Calculated properties

Task: estimate the r2SCAN result for cubic In8As7N (#216).
Answer: bulk elastic modulus 62 GPa

Task: estimate the r2SCAN result for BaLaTe4 (Pmma).
Answer: bulk elastic modulus 41 GPa